Simulation summary

formula, case, functional, remark, "log10 of the rate of crossing the barrier in s⁻¹ (from the gas at 1 Torr, per free site, 100 °C)", "log10 of the rate of crossing the barrier in s⁻¹ (from the gas at 1 Torr, per free site, 200 °C)", "log10 of the rate of crossing the barrier in s⁻¹ (from the gas at 1 Torr, per free site, 300 °C)", "log10 of the rate of crossing the barrier in s⁻¹ (from the gas at 1 Torr, per free site, 400 °C)", "log10 of the rate constant of crossing the barrier in s⁻¹ (from the adsorbed state, 100 °C)", "log10 of the rate constant of crossing the barrier in s⁻¹ (from the adsorbed state, 200 °C)"
α-cristobalite SiO2(101) with 4.9 single silanols per nm², "reaction O-SiH2(NMe2)* + H2O → O-SiH2(OH)* + HNMe2 (co-reactant's ligand exchange; following O-H* + SiH2(NMe2)2 → O-SiH2(NMe2)* + HNMe2; the grafted Si is bonded to one O of the surface), 1.63 nm² cell", transition-state theory on r2SCAN+rVV10, this method missed its lab check on barriers, 2.1, 1.8, 1.6, 1.5, 4.2, 5.7